a C vacancy near the interface of SiO2 on 4H-SiC(1-100), 1.2 Å into the 4H-SiC from interface 2, at a site bonded to 4 Si
functional: r2SCAN
remark: one site in one model; not converged with the cell's size; the same calculation in HSE06 missed its lab check
trap energy E<sub>T</sub> − E<sub>V</sub> for the +2/0 transition, with E<sub>V</sub> of 4H-SiC: 1.04 eV